Simulation summary

When the (100) surface of BaZnO2 (space group Pna21) (15.8 Å film) is calculated with GAM, the EA is 0.99 eV.
We ran PBEsol on the (010) surface of K2Cd3SnP4 (space group Cm) (4.3 Å film) and found that its EA is 2.45 eV.